At the HSE06@PBE level, CdGa₂Se₄ (cadmium gallium selenide) (space group Fmm2) shows a calculated band gap of 1.78 eV. Experiment gives CdGa2Se4 (I-4) a band gap of 2.43 eV (single crystal, photoelectric measurements).

According to DFT-PBEsol, MgCd₂Zn₃O₆ (magnesium cadmium zinc oxide) (space group Cm) (+1.2% (100) biaxial strain) has a volume of 13.3 Å³/atom.

According to DFT-PBEsol, Mn₃Ir intermetallic (space group P6₃/mmc) (+0.8% (112̄0) biaxial strain) has a volume of 11.4 Å³/atom.

At the DFT (LDA) level, MgAl (space group Fd-3m) (remark: doubtful: it includes the strain energy of another functional's geometry) shows an energy of formation of 0.04 eV/atom.